Compound; Symmetry; System; Theory; Result
LaIr3Ge2; P6/mmm; -1.5% uniaxial strain along [1-100]; PBEsol; wavenumber of the lowest-lying optical phonon at the Brillouin zone centre (negative if imaginary) 48.30 cm^-1
PdPt2Ni9; Cmmm; -; EAM (force field); wavenumber of the lowest-lying optical phonon at the Brillouin zone centre (negative if imaginary) 66.27 cm^-1
KLiTa2S6; Cmmm; -; MACE-MPA-0 (machine-learned potential); wavenumber of the lowest-lying optical phonon at the Brillouin zone centre (negative if imaginary) -240.2 cm^-1
Al3NP2; P3m1; +3% (0001) biaxial strain; PBE; wavenumber of the lowest-lying optical phonon at the Brillouin zone centre (negative if imaginary) 97.13 cm^-1
SiGeN2O; P21; +2% (100) biaxial strain; PBEsol; "wavenumber of the lowest-lying optical phonon at the Brillouin zone centre (negative if imaginary) 149.9 cm^-1; average high-frequency dielectric constant 3.706; n_∞ (orientational average) 1.925"
Mg2AsBr; R3m; under 8 GPa; PBE; wavenumber of the lowest-lying optical phonon at the Brillouin zone centre (negative if imaginary) 55.89 cm^-1
MgSnAs2; P3m1; -; PET-OMAD-S (machine-learned potential); wavenumber of the lowest-lying optical phonon at the Brillouin zone centre (negative if imaginary) 46.26 cm^-1
Ge7Si; Pmm2; +1.5% (100) biaxial strain; Tersoff (force field); wavenumber of the lowest-lying optical phonon at the Brillouin zone centre (negative if imaginary) 109.6 cm^-1
YScInN3; P3m1; -2% [0001] uniaxial strain; PBEsol; "wavenumber of the lowest-lying optical phonon at the Brillouin zone centre (negative if imaginary) 111.7 cm^-1; average high-frequency dielectric constant 9.364; n_∞ (orientational average) 3.060; birefringence Δn (n_e − n_o) -0.104"
Sc3Ga2AlN6; Cm; +1.6% biaxial strain in the (100) plane, other dimensions held; PBE; "wavenumber of the lowest-lying optical phonon at the Brillouin zone centre (negative if imaginary) 111.1 cm^-1; average high-frequency dielectric constant 6.428; n_∞ (orientational average) 2.535"
CdHgTe2; P3m1; +0.5% (0001) biaxial strain; Stillinger-Weber (force field); wavenumber of the lowest-lying optical phonon at the Brillouin zone centre (negative if imaginary) 45.28 cm^-1
rock salt zinc monoxide; Fm-3m; +2% [110] uniaxial strain; PW91; wavenumber of the lowest-lying optical phonon at the Brillouin zone centre (negative if imaginary) 174.6 cm^-1
wurtzite CdSe; P63mc; -; PW91; wavenumber of the lowest-lying optical phonon at the Brillouin zone centre (negative if imaginary) 27.81 cm^-1
GaAl3N4; P-4m2; -2.4% biaxial strain in the (110) plane; PBEsol; wavenumber of the lowest-lying optical phonon at the Brillouin zone centre (negative if imaginary) 183.5 cm^-1
Sb2Se2Te; -; sheet; MACE-MPA-0 (machine-learned potential); wavenumber of the lowest-lying optical phonon at the Brillouin zone centre (negative if imaginary) 46.40 cm^-1
GaAlP2; P3m1; -; GFN1-xTB (tight binding); wavenumber of the lowest-lying optical phonon at the Brillouin zone centre (negative if imaginary) 82.21 cm^-1
Ge3Si5; Amm2; +4.5% (001) biaxial strain; r2SCAN; wavenumber of the lowest-lying optical phonon at the Brillouin zone centre (negative if imaginary) 87.67 cm^-1
GaNbC2; P63mc; -; PBEsol; wavenumber of the lowest-lying optical phonon at the Brillouin zone centre (negative if imaginary) 81.26 cm^-1
Ga3AlN4; P-43m; +0.5% [111] uniaxial strain; PBE; "wavenumber of the lowest-lying optical phonon at the Brillouin zone centre (negative if imaginary) 185.7 cm^-1; average high-frequency dielectric constant 5.622; n_∞ (orientational average) 2.371; birefringence Δn (n_e − n_o) 0.008"
hexagonal-diamond Ge; P63/mmc; -2.4% biaxial strain in the (0001) plane; PBEsol; wavenumber of the lowest-lying optical phonon at the Brillouin zone centre (negative if imaginary) 49.96 cm^-1
Ag2ZnO4; I41/amd; -; MACE-MPA-0 (machine-learned potential); wavenumber of the lowest-lying optical phonon at the Brillouin zone centre (negative if imaginary) 64.36 cm^-1
W2MoSi6; C222; -0.5% [001] uniaxial strain; MACE-MPA-0 (machine-learned potential); wavenumber of the lowest-lying optical phonon at the Brillouin zone centre (negative if imaginary) 126.9 cm^-1
CdHg2Zn2Te5; Imm2; +1.5% uniaxial strain along [100]; PBEsol; wavenumber of the lowest-lying optical phonon at the Brillouin zone centre (negative if imaginary) 18.83 cm^-1
K2Sb2Al2O7; P-3m1; under +3.6% shear between [1-100] and [0001]; r²SCAN+D3(BJ)-ATM; "wavenumber of the lowest-lying optical phonon at the Brillouin zone centre (negative if imaginary) 48.82 cm^-1; average high-frequency dielectric constant 3.043; n_∞ (orientational average) 1.745"